DFT results

With r²SCAN+rVV10, we obtain for an In$_5$Ti$_2$(100) slab (P4/mbm) (9.9 Å thin film) a surface formation energy of 1.41 J/m2. Calculations on an AgZrMg(101) slab (P4/nmm) (12.6 Å thin film) with rMS-RPBEl (remark: doubtful: it includes the strain energy of another functional's geometry) yield a surface formation energy of 1.36 J/m2. Calculations on an Al$_3$Nb$_2$(100) slab (C2/m) (10.4 Å thin film) with r2SCAN yield a surface formation energy of 1.87 J/m2. Calculations on a Zr$_2$O(11$\bar{2}$0) slab (P$\bar{3}$m1) (4.9 Å thin film) with PBEsol yield a surface formation energy of 1.86 J/m2. With r2SCAN, we obtain for a Sn$_2$Al$_2$Sr$_3$(100) slab (Immm) (4.5 Å thin film) a surface formation energy of 0.80 J/m2. Calculations on the (100) surface of TlAuI6 (C2/m) (7.2 Å film) with PBEsol yield a surface formation energy of 0.21 J/m2. Calculations on an Al$_5$In(110) slab (P4/mmm) (8.3 Å thin film) with HSE03 (remark: doubtful: it includes the strain energy of another functional's geometry) yield a surface formation energy of 0.68 J/m2. Calculations on a Ni$_4$IrSc$_5$(110) slab (P4/mmm) (8.8 Å thin film) with r2SCAN yield a surface formation energy of 1.52 J/m2.